First-principles data

## RhPt8Al2 (C2/m), (001) surface, 17.7 Å film
WC results
remark: doubtful: it includes the strain energy of another functional's geometry
surface energy: 2.19 J m-2

## CrRh3 (P-6m2), (11-20) surface, 5.3 Å film
HSE03 results
remark: doubtful: it includes the strain energy of another functional's geometry
surface energy: 2.70 J m-2

## KAsF6 (C2/m), (010) surface, 11.5 Å film
DFT (LDA) results
remark: doubtful: it includes the strain energy of another functional's geometry
surface energy: 0.12 J m-2

## orthorhombic Ag2GeO3 (Cmc21), (100) facet, 4.8 Å film
MS-PBEl results
remark: doubtful: it includes the strain energy of another functional's geometry
surface energy: 0.13 J m-2